Formula; Symmetry; Case; Method; Remark; Result
NbWS4; -; isolated sheet, in-plane ε_xx = ε_yy = +1.2%; PET-MAD-S 1.6 (machine-learned potential); -; "energy difference ΔE with respect to the unstrained lattice 3.965 meV/atom; average in-plane stress σ_2D (+ tensile, − compressive) 1.681 N/m"
Nb2W2Se7Te; Cm; -1.5% isotropic strain within the (100) plane; PBE+D3(BJ); -; "energy difference ΔE with respect to the unstrained lattice 6.457 meV/atom; half-trace of the in-plane stress tensor (compression negative) -3.097 GPa"
Ti; Fm-3m; -0.8% uniaxial strain along [110]; GFN1-xTB (tight binding); -; "energy difference ΔE with respect to the unstrained lattice 0.565 meV/atom; uniaxial stress σ (positive in tension) -1.440 GPa"
Si2GeO6; C2; -0.8% biaxial strain in the (010) plane; rigid-ion Morse (force field); -; "energy difference ΔE with respect to the unstrained lattice 0.483 meV/atom; half-trace of the in-plane stress tensor (compression negative) -0.700 GPa"
anatase TiO2; I41/amd; -1.2% biaxial strain in the (001) plane; DFT (PBE); -; "energy difference ΔE with respect to the unstrained lattice 2.793 meV/atom; half-trace of the in-plane stress tensor (compression negative) -3.073 GPa"
BaSrHf2O6; P4/mmm; -3% isotropic strain within the (001) plane; r2SCAN meta-GGA; doubtful; energy difference ΔE with respect to the unstrained lattice 36.45 meV/atom
Ca3CTe; Pm-3m; [001] axis strained uniaxially by -0.75%; PET-MAD-S 1.6 (machine-learned potential); -; "energy difference ΔE with respect to the unstrained lattice 0.460 meV/atom; uniaxial stress σ (positive in tension) -0.798 GPa"
β-MnO2; -; +4.5% [100]/[001] shear strain; SevenNet-l3i5 (machine-learned potential); -; "energy difference ΔE with respect to the unstrained lattice 5.500 meV/atom; shearing stress (τ) 4.053 GPa"
InGaN2; Pmn21; -2% isotropic strain within the (001) plane; PET-OMat-S (machine-learned potential); -; "energy difference ΔE with respect to the unstrained lattice 11.12 meV/atom; half-trace of the in-plane stress tensor (compression negative) -6.671 GPa"
Pt3S2Se4; C2/m; -2.4% isotropic strain within the (001) plane; PBE+D3(BJ); -; "energy difference ΔE with respect to the unstrained lattice 13.61 meV/atom; half-trace of the in-plane stress tensor (compression negative) -4.740 GPa"
CuAlNBr; I212121; -1.6% biaxial strain in the (001) plane; PET-MAD-S 1.6 (machine-learned potential); -; "energy difference ΔE with respect to the unstrained lattice 5.436 meV/atom; half-trace of the in-plane stress tensor (compression negative) -3.422 GPa"
W2MoO9; Cmmm; uniaxially strained by +3% along [001], zero transverse strain; SevenNet-0 (machine-learned potential); -; "energy difference ΔE with respect to the unstrained lattice 20.93 meV/atom; uniaxial stress σ (positive in tension) 14.97 GPa"
TiMo; Cmmm; (001) biaxial strain, ε_∥ = +1%, ε_⊥ = 0; PET-OMat-S (machine-learned potential); -; "energy difference ΔE with respect to the unstrained lattice 3.612 meV/atom; half-trace of the in-plane stress tensor (compression negative) 3.550 GPa"
CdZn2In2O6; R3m; +0.8% isotropic strain within the (11-20) plane; SevenNet-l3i5 (machine-learned potential); -; "energy difference ΔE with respect to the unstrained lattice 0.887 meV/atom; half-trace of the in-plane stress tensor (compression negative) 1.271 GPa"
NaCuS; P4/nmm; (001) biaxial strain, ε_∥ = +3%, ε_⊥ = 0; DFT (PBEsol); -; "energy difference ΔE with respect to the unstrained lattice 10.59 meV/atom; half-trace of the in-plane stress tensor (compression negative) 3.325 GPa"
MnFe2Ge; R-3m; +3% biaxial strain in the (0001) plane, other dimensions held; SevenNet-0 (machine-learned potential); -; "energy difference ΔE with respect to the unstrained lattice 28.17 meV/atom; half-trace of the in-plane stress tensor (compression negative) 11.71 GPa"
CoCu; C2/m; +2.25% shear strain between [001] and [010]; EAM (force field); -; "energy difference ΔE with respect to the unstrained lattice 1.012 meV/atom; shearing stress (τ) 1.255 GPa"
HfPtSe4; C2/m; +2% isotropic strain within the (100) plane; r2SCAN+rVV10; -; "energy difference ΔE with respect to the unstrained lattice 6.986 meV/atom; half-trace of the in-plane stress tensor (compression negative) 2.386 GPa"
SnSi4C5; R3m; +0.5% isotropic strain within the (0001) plane; SevenNet-l3i5 (machine-learned potential); -; "energy difference ΔE with respect to the unstrained lattice 0.863 meV/atom; half-trace of the in-plane stress tensor (compression negative) 2.396 GPa"
TiGeO4; Cmmm; +0.5% isotropic strain within the (010) plane; PET-OMAD-S (machine-learned potential); -; "energy difference ΔE with respect to the unstrained lattice 0.903 meV/atom; half-trace of the in-plane stress tensor (compression negative) 2.987 GPa"
Ba2ZrTiO6; Fm-3m; [001] axis strained uniaxially by +1%; DFT-LDA; -; "energy difference ΔE with respect to the unstrained lattice 1.060 meV/atom; uniaxial stress σ (positive in tension) 2.843 GPa"
Pb2FeTaO6; Fm-3m; [111] axis strained uniaxially by +2%; DFT (PBEsol); "not the ground state; doubtful: the cells may be in different spin or electronic states, so their differences needn't come from the stated change"; energy difference ΔE with respect to the unstrained lattice -4.931 meV/atom
HfZrO4; P-4m2; [110] axis strained uniaxially by +1.6%; DFT-LDA; -; "energy difference ΔE with respect to the unstrained lattice 3.819 meV/atom; uniaxial stress σ (positive in tension) 7.502 GPa"
PbSi4Ge5; I-4m2; (001) biaxial strain, ε_∥ = +2%, ε_⊥ = 0; r2SCAN meta-GGA; -; "energy difference ΔE with respect to the unstrained lattice 9.541 meV/atom; half-trace of the in-plane stress tensor (compression negative) 3.159 GPa"
zinc-blende InP; -; (001) biaxial strain, ε_∥ = +1%, ε_⊥ = 0; MACE-MPA-0 (machine-learned potential); -; "energy difference ΔE with respect to the unstrained lattice 2.459 meV/atom; half-trace of the in-plane stress tensor (compression negative) 1.445 GPa"
SnPbO2; P4mm; -1.5% isotropic strain within the (001) plane; PBE+D3(BJ); -; "energy difference ΔE with respect to the unstrained lattice 4.091 meV/atom; half-trace of the in-plane stress tensor (compression negative) -2.250 GPa"
Ba3CdTa2O9; P-3m1; (0001) biaxial strain, ε_∥ = +1.5%, ε_⊥ = 0; DFT (PBE); -; "energy difference ΔE with respect to the unstrained lattice 5.771 meV/atom; half-trace of the in-plane stress tensor (compression negative) 4.243 GPa"
Mo4SSe5Te2; P3m1; +0.8% isotropic strain within the (0001) plane; PBE+D3(BJ); -; "energy difference ΔE with respect to the unstrained lattice 1.501 meV/atom; half-trace of the in-plane stress tensor (compression negative) 1.634 GPa"
Cu2HgSiSe4; I-4; -2.4% isotropic strain within the (001) plane; DFT (PBE); -; energy difference ΔE with respect to the unstrained lattice 5.771 meV/atom
KScBr4; Cmmm; +3% [001]/[100] shear strain; SevenNet-0 (machine-learned potential); -; "energy difference ΔE with respect to the unstrained lattice 1.307 meV/atom; shearing stress (τ) 0.374 GPa"
YSc2In2N5; Immm; -0.8% isotropic strain within the (001) plane; MACE-MPA-0+D3(BJ) (machine-learned potential); -; "energy difference ΔE with respect to the unstrained lattice 2.040 meV/atom; half-trace of the in-plane stress tensor (compression negative) -3.308 GPa"
In2GaAsSb2; P3m1; [1-100] axis strained uniaxially by -1%; optB88-vdW; -; "energy difference ΔE with respect to the unstrained lattice 0.441 meV/atom; uniaxial stress σ (positive in tension) -0.512 GPa"